Computed values

Formula	Space group	System	Functional	Result
NbAs	I41md	Nb 3d core level, reference: niobium, in space group 229	r2SCAN	core-level binding energy referenced to the Fermi level 203.44 eV; BE shift 1.14 eV; initial-state contribution to the binding energy shift 1.20 eV; final-state contribution to the CLS -0.06 eV
orthorhombic BaZnO₂	Cmcm	at 300 K	r2SCAN	median mean free path of heat carriers 32 nm; median v_g (heat carriers) 2.6 km/s; median phonon scattering time for heat-carrying modes 12 ps
orthorhombic HgZnS₂	Pmc2₁	-	r2SCAN	static dielectric constant 13.4
orthorhombic SrMgF₄	Cmc2₁	-	r2SCAN	static dielectric constant 10.2